We ran LAK on r2SCAN geometries on an O atom (bonded to 1 Ga and 3 Zn; 2.89 Å from the defect) at interstitial H (charge -1; as H on metal; nearest metals Zn at 1.6 Å, Zn at 1.6 Å, Zn at 2.8 Å, Zn at 2.9 Å and Zn at 3.2 Å) in amorphous Ga-Zn oxide (Ga:Zn = 1:5) (remark: such values missed their lab check; a learned potential made the glass; usually not the lowest form at this charge; includes a lasting rearrangement of the glass) and found that its oxygen-17 quadrupolar coupling C_Q is -2.50 MHz.